First-principles data

the reaction CHC* → CH* + C* on Ru(0001) precovered with 3.9 N per nm², 1.02 nm² cell
functional: RPBE//rev-vdW-DF2
remark: not checked against measurements; the layer rearranges into a higher form than its reference, and a lower one may exist; the search may have missed a lower arrangement of the layer
reaction energy (each species adsorbed separately): 0.32 eV

chlorinated (0001) face of α-phase Al₂O₃ with surface densities of 5.1 nm⁻² for terminal Cl and 5.1 nm⁻² for μ-OH, etch step *AlCl + *OH + HF(g) + HF(g) → *AlCl-F + HF(g) + H2O(g) (HF turning OH into H2O, with a second HF as the proton's relay), lateral cell size: 1.37 nm²
functional: HSE06-D3(BJ)//r²SCAN+rVV10
remark: not checked against measurements; the product is barely a minimum
reaction energy (from the separated reactants to the adsorbed products, before desorption): 0.60 eV